DFT results

[r²SCAN with HSE06 band edges] FeSi-type RuSi (No. 198), interstitial Ta, optimal growth conditions for doping, Ta at -0.8 eV on a chemical-potential scale where the pure element is 0 (remark: an unsure finite-size correction; not converged with the cell's size; a lower state may be missing; the guest may have taken a host atom's site; not checked against measurements): formation energy with Fermi level at valence band top (charge +3) = 5.23 eV, formation energy with Fermi level in mid gap = 6.34 eV
[r²SCAN with HSE06 band edges] monoclinic O2Zr, Cd-for-Zr substitution, under the most favourable growth conditions for the dopant, Δμ_Cd = -1.42 eV and Δμ_Zr = -9.04 eV relative to the elemental phases (remark: not checked against measurements): formation energy with Fermi level at valence band top (charge 0) = 3.52 eV, formation energy with Fermi level at valence band top (charge -2) = 5.87 eV, formation energy with Fermi level in mid gap = 0.66 eV
[r²SCAN with HSE06 band edges] zinc-blende CdS (F-43m), interstitial F, in the growth that favours it most, with chemical potentials relative to the elements of -2.94 eV for F (remark: a lower state may be missing; not checked against measurements): formation energy with Fermi level at valence band top (charge +1) = 1.28 eV, formation energy with Fermi level at valence band top (charge -1) = 1.97 eV, formation energy with Fermi level in mid gap = 0.91 eV
[r²SCAN with HSE06 band edges] tetragonal O3PbTi, interstitial Cr, optimal growth conditions for doping, Cr at -2.1 eV on a chemical-potential scale where the pure element is 0 (remark: a lower state may be missing; the defect may not keep this charge in a larger cell; an unsure finite-size correction; not checked against measurements): formation energy with Fermi level at valence band top (charge +6) = -2.20 eV